First-principles data

At the GGA-PBEsol level, CdMnSe$_2$ (Cm) shows an E$_{form}$ of -0.41 eV/atom.
According to SevenNet-l3i5+D3(BJ) (machine-learned potential), In$_2$GaAlP$_4$ (P1) (Cm atomic arrangement with 46% mixed pairs) has a volume of 22.7 A^3/atom.
According to GGA-PBEsol, CdZnSSe (P3m1) (P = 4 GPa) has an effective mass of electrons of 0.11 m0.
According to GGA-PBE, Au$_4$SnIn (R3) (P = 8 GPa) has a volume of 19.2 A^3/atom.
According to revPBE+D3(BJ), K$_5$AgSe$_3$ (P$\bar{6}$2m) has a calculated minimum direct band gap of 1.297 eV.
According to GGA-PBEsol, Ge2SnTiO6 (P4mm) has a calculated minimum direct band gap of 2.429 eV.
According to GGA-PBE, AlGa$_3$O$_6$ (R3) has an a-axis length of 4.996 Å, a c of 13.49 Å, a calculated density of 5.674 g/cm³, a mean nearest-neighbour distance of 1.925 Å, a minimum distance from Al to its nearest neighbors of 1.897 Å and a distance from Al to its farthest first-shell neighbor of 1.986 Å.
According to PET-OMat-S (machine-learned potential), Hf$_3$VN$_4$ (Imm2) has a wavenumber of the lowest-lying optical phonon at the Brillouin zone centre (negative if imaginary) of 103.6 1/cm.
At the r²SCAN level, Zn$_3$InAlO$_6$ (R3m) ([0001] axis strained uniaxially by +2%) shows a calculated VBM–CBM gap of 1.78 eV.
At the GGA-PBE level, Mo2CoNiSi8 (P2/m) shows a volume of 14.4 A^3/atom.
At the r²SCAN level, SnSi$_6$C$_7$ (R3m) ((0001) biaxial strain, ε$_∥$ = +2%, ε$_⊥$ = 0) shows an effective mass of electrons of 0.39 m0.
At the GGA-PBE level, TaTiN (P4/nmm) shows an a-axis length of 3.079 Å, a c of 8.070 Å, a calculated density of 10.54 g/cm³, a mean nearest-neighbour distance of 2.218 Å, a minimum distance from Ti to its nearest neighbors of 2.251 Å and a distance from Ti to its farthest first-shell neighbor of 2.251 Å.
At the GGA-PBEsol level, FePI (Pmn2$_1$) ([010] axis strained uniaxially by +1%) shows a strain energy of 0.449 meV per atom and a tension-positive uniaxial stress of 0.879 GPa.
At the optB86b-vdW level, a sheet of MoVS4 (+1% uniaxial strain in its plane, at right angles to a shortest lattice vector) shows a work function φ of 6.12 eV.
According to SevenNet-0 (machine-learned potential), SrNi$_2$Ge$_2$ (I4/mmm) (P = 6 GPa) has a volume of 16.8 A^3/atom.
According to PET-OMat-S (machine-learned potential), Ti$_4$CN$_3$ (C2/m) (+2.4% (001) biaxial strain) has a strain energy of 18.08 meV per atom and a mean biaxial stress (tension positive) of 11.90 GPa.